Compound & Symmetry & System & Theory & Remark & Result \\
\hline
Mg/Ta co-doped tetragonal HfO$_{2}$ (P42/nmc) with 3.12% Mg and 6.25% Ta on the cation sites & - & cell and ions relaxed to zero stress, single Hf$_{29}$Ta$_{2}$MgO$_{64}$ SQS cell & HSE06 on r2SCAN+rVV10 geometries & not checked against measurements & calculated band gap (counting any defect levels) 5.59 eV \\
the aqueous cleavage of the Si-N bond of Si(OSiH3)3-NHSiH3 (a cluster model of silicon oxynitride) by HF2⁻ with NH4⁺ & - & 3 further explicit waters, etchant at 1 mol/L, its parts already together, associative path & ωB97M-V/SMD//B3LYP-D4 & this method missed its lab check; ωB97M-V's Si-N barriers are far below those from measured etch rates & gas-phase electronic part of the Gibbs energy barrier at 25 °C -45.3 kJ/mol; continuum solvation part of the Gibbs energy barrier at 25 °C 15.0 kJ/mol; zero-point part of the Gibbs energy barrier at 25 °C 14.1 kJ/mol; thermal enthalpy part of the Gibbs energy barrier at 25 °C -7.9 kJ/mol; entropic (-TΔS) part of the Gibbs energy barrier at 25 °C 75.8 kJ/mol \\
a single Mg adatom at a close-packed step of Ir(100) & - & - & r2SCAN+rVV10 & - & distance to the nearest Ir atom (at the step's foot) 2.72 Å; Bader charge (at the step's foot) 1.53 e; magnitude of its Hirshfeld spin moment (at the step's foot) 0.00 μB \\
bare Si(100), with buckled dimers (p(2×2)) & - & band of the rock of CH3 bonded to C (mixed with the C-C stretch of CH3 bonded to C; rock of CH3 bonded to N; the lower in wavenumber of 2 such; 3 modes per cell) at the reacting site after the step Hf(NEtMe)4 → Hf(NEtMe)3* + NEtMe*, 1.2 nm² cell & r2SCAN+rVV10 & the product may have lower forms & harmonic wavenumber (intensity-weighted mean) 1095 cm-1 \\
AlAs (aluminum arsenide) & F$\bar{4}$3m, cubic & struck Al lattice atom, E$_{PKA}$ = 22.6 eV, one run, T = 0 K, 144 atoms, CN = 4 (As), initial velocity along [-1 -0.72 0.65], 11° off the PKA→bonded neighbor vector, impact parameter b = 0.5 Å to As 2.4 Å ahead & PBEsol on r2SCAN geometries & not checked against measurements & potential energy over the perfect crystal's (at the trajectory's highest frame) 15.92 eV \\
electron-impact fragmentation of WCl$_{5}$(NH$_{2}$) gas into the cation WCl$_{4}$(NH$_{2}$)⁺ and the atomic anion Cl⁻ & - & - & CCSD(T)//ωB97X-D3(BJ) & not checked against measurements; some of this molecule's thresholds have a large triples correction & thermochemical threshold energy at 0 K 6.74 eV \\
a single Ni adatom on α-cristobalite SiO2(101) with 2.4 OSiMe3 and 2.4 OH per nm² & - & unreacted with the surface & r2SCAN+rVV10 & this method missed its lab check; may include a change of the surface itself; an atom lies within the surface; rests on an intact structure that is metastable against reacting with the surface & binding energy against the free atom (positive if bound) 1.54 eV \\
aqueous cleavage of the Si-Sb bond of SiH2(OH)-SbH2 (a cluster model of antimony-doped silicon) by HF with H3O⁺ & - & associative reaction path, 1 M etchant as a preformed complex, 3 added explicit waters & LC-ωPBE-D3(BJ)/SMD//B3LYP-D4 & this method missed its lab check & Gibbs energy of the reactant complex relative to the separated reactants (25 °C) 18.5 kJ/mol; Gibbs energy of the first transition state relative to the separated reactants (Si-F forms and H transfer, 25 °C) 72.6 kJ/mol; Gibbs energy of the intermediate relative to the separated reactants (adduct, 25 °C) 68.5 kJ/mol; Gibbs energy of the second transition state relative to the separated reactants (Si-Sb breaks and H transfer, 25 °C) 85.6 kJ/mol; Gibbs energy of the product complex relative to the separated reactants (25 °C) -65.8 kJ/mol \\
a-HfO$_{2}$ with 6.7 surface OH sites per nm² & - & loss peak (mostly the O-H stretch of hydrogen-bonded OH bonded to Hf) in the infrared difference spectrum (after less before, reacting groups only, field normal to the surface, 20 cm-1 line width) of the step O-H* + MoO2Cl2 → O-MoO2Cl* + HCl, supercell cross-section 1.2 nm² & r2SCAN+rVV10 & not checked against measurements; one small patch, and a learned potential made the glass; the product may have lower forms & infrared intensity lost (per cell, as that of one line of the same height) 29 km/mol \\
gas-phase reaction of Ta(N(CH$_{3}$)$_{2}$)5 with Si$_{2}$H$_{6}$ to form Ta(N(CH$_{3}$)$_{2}$)4(SiH$_{3}$) and SiH$_{3}$N(CH$_{3}$)$_{2}$ & - & - & transition-state theory with Eckart tunneling on ωB97M-V//ωB97X-D3(BJ) & not checked against measurements & log10 of the reaction probability per collision (100 °C, high-pressure limit) -21.7; log10 of the reaction probability per collision (200 °C, high-pressure limit) -18.8; log10 of the reaction probability per collision (300 °C, high-pressure limit) -16.9; log10 of the reaction probability per collision (400 °C, high-pressure limit) -15.5 \\
gas-phase dissociation CoCp(C2Me2)(CO) → Co(C2Me2)(CO) + Cp & - & C2Me2: 2-butyne & r2SCAN-D4//ωB97X-D3(BJ) & not checked against measurements; the double hybrid and the other functionals disagree & bond dissociation energy at 0 K 3.10 eV \\
Ge at the coincidence interface of Ru(0001) with bcc Ta(110) & - & 0.76 nm² of interface per solute atom, supercell with 6:5 surface cells, rotation angle 19.5°, in-plane strains in Ta of 0.2% and -1.8% & RPBE & not checked against measurements; an idealized interface, with no sites tried inside the Ta & segregation energy from a substitutional site in bulk Ru (negative if bound) (most stable site) -0.47 eV \\
clean Al(111) surface after addition of 3.6 Br/nm² & - & recoil ejection of AlBr from the surface, recoil of 3.212 eV along the outward normal given to the entire AlBr group with the ligands it shares with neighbours, 9 Al–Al and 1 Br–Al surface bonds, Al 2.66 Å beneath the top atom, cell area 0.83 nm², 0 K, one trajectory & r2SCAN molecular dynamics & - & magnetic moment within the AlBr's atomic spheres (at 260.97 fs) 0.00 μB; magnetic moment within the AlBr's atomic spheres (at 373.94 fs) 0.00 μB \\
reaction Rh(acac)(cod)* → Rh(acac)* + cod* on Rh(111) precovered with 10.2 H per nm² & - & 1.57 nm² cell, acac: acetylacetonate, cod: 1,5-cyclooctadiene & harmonic transition-state theory on optB88-vdW//rev-vdW-DF2 & the same calculation in rev-vdW-DF2 missed its lab check on clean surfaces' barriers; only an estimate, as no saddle converged; may be too fast, as any rise to the separated fragments isn't counted & log10 of the forward rate constant in s⁻¹ (200 °C) -1.8; log10 of the forward rate constant in s⁻¹ (300 °C) 1.3; log10 of the forward rate constant in s⁻¹ (400 °C) 3.6; log10 of the reaction probability per collision from the gas (300 °C, if the layer doesn't block it) 0.0 \\
interstitial B in amorphous Ti$_{38}$B$_{25}$N$_{37}$ & - & relaxation started from the biggest holes in the network, averaged over sites & DFT-r2SCAN & a learned potential made the glass & Bader charge of B (at rest) 1.04 e; Bader volume of B (at rest) 6.0 Å³; magnetic moment of B (at rest) 0 μB; distance from B to its nearest atom (at rest) 1.47 Å \\
aqueous cleavage of the Ge-Si bond of GeH2-Si on an edge of a ten-atom cage cut from silicon and capped with H, as on a (100) face, with Si elsewhere (a cluster model of SiGe) by water & - & direct reaction in pure water with 3 more waters included explicitly, no intermediate adduct & ωB97M-V/SMD//B3LYP-D4 & this method missed its lab check & electronic energy of the reactant complex relative to the separated reactants -24.0 kJ/mol; electronic energy of the intermediate relative to the separated reactants (with the bond broken and a new group on the center) 125.1 kJ/mol; electronic energy of the second transition state relative to the separated reactants (H transfer) 131.4 kJ/mol; electronic energy of the product complex relative to the separated reactants 5.1 kJ/mol \\
bimolecular gas-phase exchange TiBr$_{4}$ + GeH$_{4}$ → TiHBr$_{3}$ + GeH$_{3}$Br & - & - & ωB97X-D3(BJ) & - & Ti-Br distance (reacting bond in the first reactant) 2.30 Å; Ti-Br Mayer bond order (reacting bond in the first reactant) 1.24; Hirshfeld charge on the Ti in the first reactant 0.30 e; Ge-H distance (reacting bond in the second reactant) 1.53 Å; Ge-H Mayer bond order (reacting bond in the second reactant) 0.96; Hirshfeld charge on the Ge in the second reactant 0.24 e \\
I atom transfer from adsorbed SiHI$_{2}$ to the Si-terminated Mo$_{5}$Si$_{3}$(110) surface, leaving SiHI* & - & - & RPBE//rev-vdW-DF2 & not checked against measurements & reaction energy (each species adsorbed separately) -0.46 eV \\
alpha-aluminum oxide & R$\bar{3}$c, rhombohedral & defect pair of calcium at the aluminum position and hafnium at the aluminum position, -1 charge state, S = 1/2, symmetry close to C3 & PBEsol on HSE06 geometries & - & net spin on all the Al atoms 0.06 electrons; net spin on all the Ca atoms 0.08 electrons; net spin on all the Hf atoms 0.53 electrons; net spin on all the O atoms 0.34 electrons \\
aqueous cleavage of the Ge-Ge bond of GeH3-GeH3 (a cluster model of germanium) by water (helped by NH3) & - & direct mechanism with no adduct intermediate, 3 additional explicit waters, etchant concentration 1 mol/L & ωB97M-V/C-PCM//B3LYP-D4 & this method missed its lab check & Gibbs energy of the reactant complex relative to the separated reactants (25 °C) 38.7 kJ/mol; Gibbs energy of the first transition state relative to the separated reactants (Ge-O forms, Ge-Ge breaks and H transfer, 25 °C) 126.5 kJ/mol; Gibbs energy of the intermediate relative to the separated reactants (with the bond broken and a new group on the center, 25 °C) 116.9 kJ/mol; Gibbs energy of the second transition state relative to the separated reactants (H transfer, 25 °C) 138.9 kJ/mol; Gibbs energy of the product complex relative to the separated reactants (25 °C) 46.9 kJ/mol \\
breaking of Si-C in Si(OH)-CH$_{2}$ at a Si$_{4}$(CH$_{2}$)$_{6}$ cage corner, with H on all other corners, by OH⁻ in water, as a cluster model of SiC & - & microsolvated by 3 extra waters, 1 mol/L etchant, associative route & r2SCAN-D4/SMD//B3LYP-D4 & this method missed its lab check; the change with temperature is unreliable & log10 of the Eyring rate per bond in s⁻¹ (80 °C, 1 mol/L of etchant) -7.3 \\
AlN (wurtzite), In content 8.33% and Gd content 8.33% of cation sites & - & unstressed, one Al$_{40}$In$_{4}$Gd$_{4}$N$_{48}$ SQS, uniform polarity inversion across the flat-layer hexagonal state & DFT (LDA) & not checked against measurements & switching barrier 240.6 meV per formula unit; energy of the reversed state relative to the start, with the dopants left in place 4.6 meV per formula unit; spontaneous polarization (half the charge switched along c) 127.0 μC/cm² \\
Be+Hf co-substituted GaN in the zinc blende structure (cation site fractions: Be 25%, Hf 25%) & - & cell and ions relaxed to zero stress, single Ga$_{24}$Be$_{12}$Hf$_{12}$N$_{48}$ SQS cell & HSE06 on r2SCAN+rVV10 geometries & this method missed its lab check & calculated band gap (counting any defect levels) 3.11 eV \\
MgO (magnesium oxide) & Fm$\bar{3}$m, cubic & cadmium at the magnesium position, M$_{tot}$ = 1 μ_B at q = +1, M$_{tot}$ = 0 μ_B at q = 0 & DFT-HSE06 & such values missed their lab check & effective phonon energy (charge +1, along the +1/0 configuration coordinate) 60 meV; relaxation energy (charge 0, from the geometry of charge +1) 0.90 eV; Huang Rhys factor (charge 0, from the geometry of charge +1) 12; effective phonon energy (charge 0, along the +1/0 configuration coordinate) 68 meV; emission width at 0 K (electron capture at charge +1) 0.64 eV \\